{"formula": "HfZrO4", "sg": "Pc", "case": "C on O's site next to Ti on Hf's site, polar orthorhombic phase, Hf and Zr in alternate (001) planes, charge -2, at a 4-fold site of O, C1 symmetry", "xc": "r2SCAN", "bond length C-Ti (at the defect) [Å]": 1.876, "net spin moment [μB]": 0}